In₃Al₃P₄As₂ in #156 by DFT-PBEsol => calculated electronic band gap 0.9 eV
VRh₂Ga in #139 by PBEsol+SOC => mean density of states in a window of roughly ±0.2 eV centred on EF 0.900 states/eV per atom, maximum local spin moment 0.357 μ_B, largest magnitude of the atomic orbital moment μL 0.011 μ_B